DFT results

* wurtzite AlN in P63mc, Ta on Al's site, charge +1, spin 1/2, about Cs symmetry, nucleus: Al with 4 N at 1.86 to 1.93 Å, 2.99 Å from the atom with the most spin, mean of 2 alike: PBEsol on HSE06 geometries ²⁷Al CQ 7.21 MHz, Voronoi spin population of the atom 0.013 electrons